Calculated properties

When CH3* → CH2* + H* on Ru(10-15) is calculated with r²SCAN+rVV10//rev-vdW-DF2 (remark: not checked against measurements), the surface reaction energy ΔE, each adsorbate in its own cell is -0.19 eV.

When the reaction AlEt3 → AlEt2* + Et* (AlEt3 = triethylaluminium) at a full inhibitor layer of aniline (bound by aniline → C6H6N* + ½ H2; 2.6 per nm²), less one molecule per cell, on Mo (110), bare (A = 1.54 nm² per cell) is calculated with optB88-vdW//r²SCAN+rVV10 (remark: not checked against measurements), the reaction energy with the products still adsorbed, referenced to the separated reactants is -1.71 eV.